Q: What does HSE06 give for ordered Mg0.25Hg0.75S0.5Se0.5 in No. 166?
A: The electronic density of states near the Fermi level (within about 0.2 eV) is 0.247 states/eV per atom.

Task: estimate the PET-OMat-S (machine-learned potential) result for HfTaCr2C4 in No. 166 (remark: without LO-TO splitting).
Answer: ω_max(Γ) 659 1/cm

Task: estimate the PET-OMat-S+D3(BJ) (machine-learned potential) result for MgCd2SSe2 in No. 8.
Answer: lowest q = 0 optical phonon frequency ν_opt (minus sign if imaginary) 42.77 1/cm

Q: What does HSE12 give for rutile VO2 in P42/mnm (-0.75% uniaxial strain along [110])?
A: The net spin moment is 0.3 μB/atom.

Q: What does PBEsol+U give for Hg2CrAl3O8 in No. 166?
A: The net spin moment is 0.2 μB/atom.

Q: What does TM give for CuCoRhF6 in No. 149 (spins parallel)?
A: The net spin moment is 0.3 μB/atom.

Q: What does non-SCC DFTB+LJ (tight binding) give for h-BN (+1.5% uniaxial strain along [1-100])?
A: The me* is 0.58 m0.

Q: What does r2SCAN+D4 give for C3H6S in No. 14?
A: The formation enthalpy is -0.1 eV atom⁻¹.

Task: estimate the vdW-DF3-opt1 result for Bi2SbTe3 in P-3m1 (-3% uniaxial strain along [0001]).
Answer: mean atomic volume 33 Å³/atom

Task: estimate the r2SCAN+SOC result for BaGe2 in No. 191.
Answer: electronic density of states near the Fermi level (within about 0.2 eV) 0.478 states/eV per atom

Q: What does r2SCAN give for YNiO2 in P4/mmm (on the lattice of LaNiO2)?
A: The electronic density of states near the Fermi level (within about 0.2 eV) is 0.133 states/eV per atom and the spin polarisation near the Fermi level is 52.43 %.

Q: What does HSE06+D3(BJ) give for NbMo2Se4Te2 in No. 187?
A: The calculated bandgap is 0.0 eV.

Q: What does r2SCAN+D3(BJ) give for C5FeO5 in No. 15 (+2% biaxial strain in the (001) plane, other dimensions held) (remark: doubtful)?
A: The orientationally averaged effective hole mass (harmonic average) is 7.377 m0.

Q: What does SevenNet-l3i5 (machine-learned potential) give for Nb3Co2PdSi3 in No. 156?
A: The bulk modulus K is 155 GPa.

Q: What does LDA give for MoCo4Cu in I422?
A: The electronic density of states near the Fermi level (within about 0.2 eV) is 1.312 states/eV per atom, the spin polarisation near the Fermi level is -42.70 % and the maximum atom-resolved spin moment is 0.745 Bohr magnetons.

Task: estimate the MS0 result for ordered CrTeBr0.5I0.5 in No. 25 (spins alternating (010) planes).
Answer: electronic density of states near the Fermi level (within about 0.4 eV) 0.115 states/eV per atom and maximum atom-resolved spin moment 3.012 Bohr magnetons